Calculated properties

Q: What does rev-vdW-DF2 give for an ultrathin sheet of rhombohedral GeSe [R3m, #160] (5-layer-thick film)?
A: The mean distance to the nearest neighbour is 2.608 Å, the height between the outermost atoms is 16.14 Å and the mean spacing of the layers is 3.690 Å.

Q: What does PBE give for a (110) surface slab of WGeSi (~9 Å thick, outermost Ge replaced by V)?
A: The mean distance to the nearest neighbour is 2.575 Å, the height between the outermost atoms is 7.603 Å and the distance from a replaced site to the nearest atom of the rest of the film is 2.607 Å.

Task: estimate the PBE result for the (11$\bar{2}$0) face of CaZn$_2$Sb$_2$ [P$\bar{3}$m1, #164] (d$_{slab}$ = 4.5 Å).
Answer: mean distance to the nearest neighbour 2.760 Å, distance between the film's outermost nuclei 2.830 Å and shortest distance between two atoms 2.664 Å

Q: What does PBEsol give for the (0 1 0) face of W$_3$Ge$_2$Si$_4$ [Fmm2, #42] (d$_{slab}$ = 20.6 Å)?
A: The mean distance to the nearest neighbour is 2.571 Å, the distance between the film's outermost nuclei is 18.74 Å and the shortest distance between two atoms is 2.470 Å.

Task: estimate the PBEsol result for the (1 1 0) face of PtNi$_3$Al$_4$ [P4/mmm, #123] (d$_{slab}$ = 10.2 Å).
Answer: mean distance to the nearest neighbour 2.461 Å, distance between the film's outermost nuclei 8.450 Å and shortest distance between two atoms 2.373 Å

Task: estimate the PBEsol result for the (1 0 0) face of PdNiGe$_2$ [Pmn2$_1$, #31] (d$_{slab}$ = 7.0 Å).
Answer: mean distance to the nearest neighbour 2.365 Å, distance between the film's outermost nuclei 5.258 Å and shortest distance between two atoms 2.288 Å

Q: What does r2SCAN give for the (11$\bar{2}$0) face of GaAl$_4$P$_4$As [R3m, #160] (d$_{slab}$ = 5.8 Å)?
A: The mean distance to the nearest neighbour is 2.346 Å, the distance between the film's outermost nuclei is 4.481 Å and the shortest distance between two atoms is 2.314 Å.

Task: estimate the r2SCAN result for the (0 0 1) face of B19 MoIr [Pmma, #51] (d$_{slab}$ = 9.6 Å).
Answer: mean distance to the nearest neighbour 2.691 Å, distance between the film's outermost nuclei 7.789 Å and shortest distance between two atoms 2.674 Å

Task: estimate the PBE result for the (1 0 0) face of β-NaFeO2-type MgSiN$_2$ (d$_{slab}$ = 13.3 Å).
Answer: mean distance to the nearest neighbour 1.799 Å, distance between the film's outermost nuclei 11.70 Å and shortest distance between two atoms 1.650 Å

Task: estimate the PBEsol result for the (11$\bar{2}$0) face of BaZrPI [R3m, #160] (d$_{slab}$ = 8.1 Å).
Answer: mean distance to the nearest neighbour 2.758 Å, distance between the film's outermost nuclei 7.437 Å and shortest distance between two atoms 2.462 Å

Task: estimate the PBEsol result for the (11$\bar{2}$0) face of InGaTe$_2$ [R$\bar{3}$m, #166] (d$_{slab}$ = 6.4 Å).
Answer: mean distance to the nearest neighbour 2.809 Å and distance between the film's outermost nuclei 5.330 Å

Q: What does PBEsol give for the (11$\bar{2}$0) face of Ga$_2$CO [P3m1, #156] (d$_{slab}$ = 5.0 Å)?
A: The mean distance to the nearest neighbour is 1.917 Å, the distance between the film's outermost nuclei is 3.621 Å and the shortest distance between two atoms is 1.892 Å.

Q: What does PBE+D3(BJ) give for an ultrathin sheet of BiSbSe$_3$ [R3m, #160] (layer number N = 1)?
A: The mean distance to the nearest neighbour is 2.859 Å, the height between the outermost atoms is 6.972 Å and the lattice constant a is 4.064 Å.

Q: What does PBEsol give for the (100) surface of MgCd4Se5 [I-4m2] (8.6 Å film)?
A: The mean distance to the nearest neighbour is 2.574 Å, the distance between the film's outermost nuclei is 6.952 Å and the shortest distance between two atoms is 2.520 Å.

Q: What does PBEsol give for the (1 0 0) face of Ga$_3$As$_2$Sb [Imm2, #44] (d$_{slab}$ = 6.2 Å)?
A: The mean distance to the nearest neighbour is 2.480 Å, the distance between the film's outermost nuclei is 4.789 Å and the shortest distance between two atoms is 2.430 Å.

Task: estimate the PBE result for the (0 0 1) face of MoAl$_{12}$ [Im$\bar{3}$, #204] (d$_{slab}$ = 7.6 Å).
Answer: mean distance to the nearest neighbour 2.690 Å, distance between the film's outermost nuclei 6.328 Å and shortest distance between two atoms 2.654 Å